Simulation summary

α-PbCsI₃ by DFT (r2SCAN) => hole mass (harmonic mean over directions) 0.155 m_e
Mg4S3Te in Pm, +0.75% uniaxial strain along [010] by DFT-PBEsol (remark: doubtful) => hole mass (harmonic mean over directions) 0.687 m_e
Cu3TeS3Cl in R3m, -2.4% biaxial strain in the (10-10) plane, other dimensions held by LAK (remark: doubtful) => hole mass (harmonic mean over directions) 0.794 m_e
tetragonal perovskite HfSrO₃, (001)-plane biaxial strain: -2.4%, cell clamped out of plane by DFT-PBE (remark: doubtful) => hole mass (harmonic mean over directions) 0.757 m_e, energy relative to the unstrained cell 18.72 meV/atom
Mg4As2Se in P-6m2 by DFT-PBEsol => hole mass (harmonic mean over directions) 0.476 m_e
ordered SnS₁.₂₅Se₀.₇₅ in Cm by SCAN (remark: doubtful) => hole mass (harmonic mean over directions) 0.588 m_e
Sn₂SiGeO₈ in Immm, -0.75% (001) biaxial strain by DFT-PBE => hole mass (harmonic mean over directions) 1.385 m_e
SnZrPb₂O₆ in Cm by DFT (r2SCAN) => hole mass (harmonic mean over directions) 0.697 m_e
t-ZrO₂, +3.6% [110] uniaxial strain, lateral dimensions fixed by DFT-PBEsol (remark: doubtful) => hole mass (harmonic mean over directions) 1.349 m_e
inverse spinel Ga₂MgO₄ in Imma, +0.75% uniaxial deformation along [001] by DFT-PBEsol (remark: doubtful: the differences between the cells may be largely numerical noise or rounding) => hole mass (harmonic mean over directions) 0.854 m_e
IrMn₄Li₇O₁₂ in C2 by DFT (r2SCAN) => hole mass (harmonic mean over directions) 3.474 m_e, largest spin moment on one atom 3.648 μB
Cd2TeSe in Cm by DFT (r2SCAN) => hole mass (harmonic mean over directions) 0.254 m_e
ZnGaInO₄ in R3m, -3.6% [0001] uniaxial strain, lateral dimensions fixed by DFT-PBEsol (remark: doubtful: the differences between the cells may be largely numerical noise or rounding) => hole mass (harmonic mean over directions) 1.081 m_e
ordered ZrS₀.₅Se₁.₅, 2D slab by DFT-PBE => hole mass (harmonic mean over directions) 0.192 m_e
ordered AlAs₀.₅Sb₀.₅ in Pmn2₁ by DFT (LDA) => hole mass (harmonic mean over directions) 0.336 m_e, shear modulus (Hill average) 36.94 GPa, Young's modulus (Hill average) 92.97 GPa, Poisson's ratio (Hill average) 0.258, Vickers hardness (empirical estimate) 5.578 GPa
AlBP₂ in Pm, +0.5% uniaxial deformation along [001] by mBJ => hole mass (harmonic mean over directions) 0.425 m_e
Sn₃GeSi₂N₈ in C2 by DFT-PBE => hole mass (harmonic mean over directions) 1.577 m_e
SnZrSSe₃ in P3m1 by rev-vdW-DF2 => hole mass (harmonic mean over directions) 0.908 m_e
6H-SiC, +1.5% (0001) biaxial strain by GFN1-xTB (tight binding) => hole mass (harmonic mean over directions) 0.764 m_e, energy relative to the unstrained cell 7.586 meV/atom, mean in-plane stress, positive in tension 7.006 GPa; vs lab value: unstrained SiC (6H, P63mc): hole mass 1 m_e (single overall value)
ordered Ge₀.₇₅Si₀.₂₅O₂ in C2/m by GLLB-SC => hole mass (harmonic mean over directions) 1.526 m_e
Ba4CaSn5O15 in P4/mmm by DFT (r2SCAN) (remark: doubtful) => hole mass (harmonic mean over directions) 1.240 m_e
Mg₃HgS₃Se in P3m1 by DFT-PBEsol => hole mass (harmonic mean over directions) 0.406 m_e, shear modulus (Hill average) 16.01 GPa, Young's modulus (Hill average) 43.82 GPa, elastic constant C11 79.75 GPa, elastic constant C12 48.21 GPa
Al₄YBN₆ in P3m1 by DFT-PBE => hole mass (harmonic mean over directions) 0.736 m_e
Al4As3Sb in R3m, at 2 GPa by DFT-PBEsol => hole mass (harmonic mean over directions) 0.248 m_e
Zr₂N₂O in I4/mmm by revTPSS (remark: doubtful) => hole mass (harmonic mean over directions) 0.652 m_e
AlGa₂InO₆ in R3, -2.25% uniaxial deformation along [11̄00] by PBE+D3(BJ) (remark: doubtful) => hole mass (harmonic mean over directions) 1.408 m_e
Sn4S2SeTe in Pm by DFT (LDA) => hole mass (harmonic mean over directions) 0.216 m_e
CdPtBr6 in R-3m by PBE+D3(BJ) => hole mass (harmonic mean over directions) 2.237 m_e
Ba2ZrTiO6 in P4/mmm by DFT-PBEsol (remark: doubtful) => hole mass (harmonic mean over directions) 1.269 m_e
WSeS in P3̄m1 by DFT (r2SCAN) => hole mass (harmonic mean over directions) 0.683 m_e
ordered Ga₁.₅Al₀.₅O₃ in R3 by DFT-PBE => hole mass (harmonic mean over directions) 1.512 m_e
willemite-II Si₃N₄ in I4̄3d, (001)-plane biaxial strain: +3%, cell clamped out of plane by DFT-PBEsol (remark: doubtful) => hole mass (harmonic mean over directions) 1.350 m_e